P adatom on Ru(101̄0) by transition-state theory on PBEsol (remark: the same calculation in r2SCAN+rVV10 missed its lab check on barriers) → Γ_hop per path in the easiest direction at 25 °C 17 s⁻¹, Γ_hop per path in the easiest direction at 100 °C 3400 s⁻¹, Γ_hop per path in the easiest direction at 250 °C 1.5e+06 s⁻¹, Γ_hop per path in the easiest direction at 400 °C 4.2e+07 s⁻¹
CoSi₂ (cobalt disilicide) (space group Fm3̄m), pair made of a Co vacancy and interstitial Re, in a hole beside the vacant site by r2SCAN meta-GGA (remark: not checked against measurements) → formation energy relative to the Re_Co substitution -0.15 eV, defect formation energy relative to the lowest-energy Re site at the Co-rich limit where a native defect becomes spontaneous 1.04 eV, defect formation energy relative to the lowest-energy Re site at the Si-rich limit where a native defect becomes spontaneous 0.02 eV, formation energy relative to the most stable Re site, at the midpoint of the chemical potential range 0.49 eV